r²SCAN gives an O atom (bonded to 2 In and 2 Zn; 3.04 Å from the defect) at an O vacancy holding one H (charge +1; as H on metal; the missing O was bonded to 1 In and 2 Ga; nearest metals Ga at 1.9 Å, Ga at 2.1 Å, In at 2.3 Å, Zn at 2.8 Å and Zn at 3.1 Å) in amorphous form of InGaZnO4 (remark: such values missed their lab check; a learned potential made the glass; includes a lasting rearrangement of the glass) an electric quadrupole coupling constant C_Q of the O-17 nucleus of 1.58 MHz and an EFG tensor asymmetry of 0.37.